DFT (LDA) gives ScAl5N6 in C2/m (+2% uniaxial strain along [010]) an orientationally averaged electronic relative permittivity εr,∞ of 6.117 and a long-wavelength refractive index n∞ averaged over polarisation directions of 2.473.
PBE+D3(BJ) gives Ga4Te2SeS in Pm (remark: doubtful) an orientationally averaged electronic relative permittivity εr,∞ of 9.029 and a long-wavelength refractive index n∞ averaged over polarisation directions of 3.005.
PBE+D3(BJ) gives Hf4S7Se in P3m1 (-1.5% (0001) biaxial strain) (remark: doubtful) an orientationally averaged electronic relative permittivity εr,∞ of 10.14 and a long-wavelength refractive index n∞ averaged over polarisation directions of 3.184.
DFT (PBEsol) predicts that MgZnTe2 in P-4m2 (+3% biaxial strain in the (001) plane, other dimensions held) (remark: doubtful) has an orientationally averaged electronic relative permittivity εr,∞ of 7.263 and a long-wavelength refractive index n∞ averaged over polarisation directions of 2.695.
DFT (PBE) predicts that gallium phosphide (GaP) in R-3m (remark: doubtful) has an orientationally averaged electronic relative permittivity εr,∞ of 12.63 and a long-wavelength refractive index n∞ averaged over polarisation directions of 3.553. Experimentally, GaP (F-43m) has a refractive index of 3.3 (300 K). Experimentally, GaP (zincblende, F-43m) has an electronic permittivity of 9.04.
DFT (r2SCAN) gives α-silicon nitride (-3.6% (0001) biaxial strain) an orientationally averaged electronic relative permittivity εr,∞ of 4.016. Experiment gives unstrained Si3N4 (phase not stated) an electronic permittivity of 4.
DFT (PBEsol) predicts that In2AlP2As in Cm (remark: doubtful) has an orientationally averaged electronic relative permittivity εr,∞ of 11.08 and a long-wavelength refractive index n∞ averaged over polarisation directions of 3.328.
DFT (PBEsol) gives Y2ScInN4 in P2/m (-1% biaxial strain in the (010) plane) (remark: doubtful) an orientationally averaged electronic relative permittivity εr,∞ of 10.30 and a long-wavelength refractive index n∞ averaged over polarisation directions of 3.209.
PBE+D3(BJ) gives SnPtS4 in P2/m (remark: doubtful) an orientationally averaged electronic relative permittivity εr,∞ of 12.32 and a long-wavelength refractive index n∞ averaged over polarisation directions of 3.511.
PBE+D2 predicts that stishovite (SiO2) in P42/mnm (-3% uniaxial strain along [100]) has an orientationally averaged electronic relative permittivity εr,∞ of 3.446. As measured, unstrained SiO2 (amorphous) has an electronic permittivity of 2.13.
DFT (PBEsol) gives wurtzite GaN in P63mc (on the lattice of AlN) an orientationally averaged electronic relative permittivity εr,∞ of 5.522, a long-wavelength refractive index n∞ averaged over polarisation directions of 2.350 and an extraordinary minus ordinary refractive index of 0.021. As measured, unstrained GaN (P63mc) has an electronic permittivity of 5.5. As measured, unstrained GaN (wurtzite, P63mc) has a refractive index of 2.3 (infrared).
DFT (PBE) predicts that wurtzite aluminum antimonide (remark: doubtful) has an orientationally averaged electronic relative permittivity εr,∞ of 11.76 and a long-wavelength refractive index n∞ averaged over polarisation directions of 3.430. In the lab, AlSb (F-43m) shows a refractive index of 3.1 (at 10000 nm, 300 K, transmission and reflectance). In the lab, AlSb (zincblende, F-43m) shows an electronic permittivity of 10.24 (from refractive index).
DFT (PBEsol) gives silver orthovanadate (Ag3VO4) in C2/c (-1.5% (001) biaxial strain) (remark: doubtful) an orientationally averaged electronic relative permittivity εr,∞ of 7.193 and a long-wavelength refractive index n∞ averaged over polarisation directions of 2.682.
DFT (LDA) gives TaNbN2 in Imm2 (remark: doubtful) an orientationally averaged electronic relative permittivity εr,∞ of 22.98 and a long-wavelength refractive index n∞ averaged over polarisation directions of 4.794.
DFT (PBEsol) gives Al3As2Sb in I-4m2 (-2% (001) biaxial strain) (remark: doubtful) an orientationally averaged electronic relative permittivity εr,∞ of 10.80 and a long-wavelength refractive index n∞ averaged over polarisation directions of 3.286.
DFT (PBE) predicts that YGaN2 in P3m1 (+1.2% biaxial strain in the (0001) plane) (remark: doubtful) has an orientationally averaged electronic relative permittivity εr,∞ of 7.444.